Calculated properties

Q: What does DFT (PBEsol) give for neutral Cu_i in Al4 Ga3 P7 in R3m (42-atom cell)?
A: The max. displacement of host atoms is 0.076 Å.

Q: What does PBE+D3(BJ) give for neutral Te_i in Te2 Zr1 in P-3m1 (27-atom cell)?
A: The max. displacement of host atoms is 0.305 Å.